DFT results

## MgHf$_2$N$_3$I [#123], (110)-oriented surface, 9.0 Å thick
GGA-PBE results
electron affinity: 4.66 eV

## barium strontium copper oxide (BaSrCuO$_3$) [#12], (100)-oriented surface, 6.5 Å thick
MACE-MPA-0 (machine-learned potential) results
surface energy σ: 0.42 J m⁻²

## 2H graphite (carbon), N$_\text{C}$ (site 1 of 2), 3.57% N substitution
DFT-LDA results
remark: doubtful
net spin magnetization integrated over the cell: 0.124 μ_B
maximum atom-resolved spin moment: 0.012 μ_B

## ordered ZnSe$_{0.5}$Te$_{0.5}$ [#156], (11$\bar{2}$0)-oriented surface, 4.1 Å thick
PW91 results
remark: doubtful: it includes the strain energy of another functional's geometry
surface energy σ: 0.24 J m⁻²

## MnO [R-3m], neutral O vacancy, 28-atom cell
GGA-PBEsol results
net spin magnetization integrated over the cell: 0.000 μ_B
maximum atom-resolved spin moment: 3.952 μ_B

## scandium aluminum arsenide (ScAlAs$_2$) [#166]
GGA-PBE results
electronic DOS in a window of about ±0.4 eV centered on the Fermi energy: 0.228 states/eV per atom

## rocksalt tin arsenide [#225], Sb$_\text{As}$, 12.5% Sb substitution
r2SCAN meta-GGA results
remark: doubtful
electronic DOS in a window of about ±0.4 eV centered on the Fermi energy: 0.376 states/eV per atom

## zirconium aluminum nitride (Zr$_3$AlN) [#63], Vac$_\text{Zr}^{×}$ (15-fold site), 30-atom simulation cell, with respect to the elemental phases
PET-OMat-S (machine-learned potential) results
E$_f$: 3.31 eV

## PbSnSTe [#160], (11$\bar{2}$0)-oriented surface, 6.6 Å thick
GGA-PBE results
calculated E$_g$ (direct): 0.709 eV

## Nb4CN [P21/m], (010) surface, 4.7 Å film
r2SCAN+rVV10 results
electron work function: 3.60 eV

## indium copper gallium oxide (InCuGa$_2$O$_4$) [#187], Hg$_\text{Ga}$, 1 in every 8 substituted
r2SCAN meta-GGA results
remark: doubtful: it includes the strain energy of another functional's geometry
energy of substitution: 6.11 eV

## W$_3$Ge$_2$Si$_4$ [#139], Vac$_\text{Ge}^{×}$, 36-atom simulation cell, with respect to the elemental phases
GGA-PBE results
E$_f$: 1.60 eV

## intermetallic MoSn$_2$ [#180], (0001)-oriented surface, 4.9 Å thick
MACE-MPA-0 (machine-learned potential) results
surface energy σ: 0.89 J m⁻²

## Cd$_2$ZnS$_2$Se [#156], Vac$_\text{Cd}^{×}$ (site 1 of 4), 36-atom simulation cell, with respect to the elemental phases
PET-OMat-S (machine-learned potential) results
E$_f$: 3.53 eV

## GeHf$_2$O$_6$ [#21]
MACE-MPA-0 (machine-learned potential) results
mean atomic volume: 22.2 A^3/atom

## In$_3$P$_2$As [#44]
revTPSS results
hole eff. mass (directional harmonic avg.): 0.076 m₀

## manganese telluride (MnTe) [#164], Fe$_\text{Mn}$, 1 in every 18 substituted
GGA-PBEsol results
electronic DOS in a window of about ±0.4 eV centered on the Fermi energy: 0.546 states/eV per atom
spin polarization near E$_F$: 10.78 %
maximum atom-resolved spin moment: 3.742 μ_B

## ordered W$_{0.5}$Mo$_{0.5}$ [#65], (010)-oriented surface, 11.2 Å thick
GGA-PBE results
surface energy σ: 3.06 J m⁻²

## ordered Hg$_{0.5}$Zn$_{0.5}$S [#156]
GGA-PBE results
calculated bandgap: 0.37 eV

## intermetallic Fe$_2$Ni [#67], (110)-oriented surface, 5.8 Å thick
r2SCAN meta-GGA results
remark: doubtful: the cell's symmetry or starting geometry may have kept it from a lower structure
electron work function: 4.22 eV

## Sn$_2$CGe [#160]
PET-OMat-S (machine-learned potential) results
shear modulus (VRH average): 29.66 GPa
isotropic Young's modulus in the Voigt–Reuss–Hill (VRH) scheme: 76.68 GPa
second-order elastic constant C$_{11}$: 95.62 GPa
second-order elastic constant C$_{12}$: 42.10 GPa
second-order elastic constant C$_{13}$: 39.53 GPa
second-order elastic constant C$_{33}$: 124.3 GPa

## Nb$_4$TaC$_4$N [#38]
GGA-PBE results
enthalpy of formation: -0.42 eV/atom

## TiTaSi4 [F222], (110) surface, 4.1 Å film
DFT-LDA results
electron work function: 4.08 eV

## GeSSe [#156], sheet, 4 monolayers
DFT-LDA results
remark: doubtful
electron work function: 5.60 eV